Simulation summary

Compound; System; Method; Remark; F 1s core-level binding energy (CLBE, from the surface's pre-adsorption vacuum level, aligned to one measured peak) [eV]
fluorinated monoclinic HfO₂(1̄11) surface (18.3 F/nm²); "surface F atom (bonded to Hf; 0.5 Å below the adsorbate-free surface's top heavy atom) beside intact adsorbed MoF6, adsorbed at an areal density of 0.76/nm²"; HSE06 ΔSCF on r2SCAN+rVV10 geometries; "its lab check passed, but had no case like this; the surface is metastable, as it has a lower form; a bond of the surface opens"; 691.19